formula & symmetry & system & method & energy relative to the unstrained cell [meV/atom] & uniaxial stress, positive in tension [GPa] \\
\hline
ZrI$_{4}$ & P2/c & +2.4% [100] uniaxial strain & PBE+D3(BJ) & 0.889 & 0.322 \\